- interstitial H in amorphous In-Si oxide (In:Si = 5:1), charge -1, with H bonded to In at 1.88 Å, In at 1.91 Å, and 2.57 Å from the nearest O: r2SCAN (remark: a learned potential made the glass; this method's wavenumbers just missed their lab check) highest harmonic wavenumber of H 1530 cm-1, Bader charge of H -0.45 e
- H interstitial in amorphous In-Si-Zn-O (In:Si:Zn = 3:1:2), charge -1, with H bonded to In at 2.00 Å, Zn at 2.00 Å, In at 2.17 Å, and 2.42 Å from the nearest O: r2SCAN (remark: a learned potential made the glass; this method's wavenumbers just missed their lab check) highest harmonic wavenumber of H 1223 cm-1, Bader charge of H -0.50 e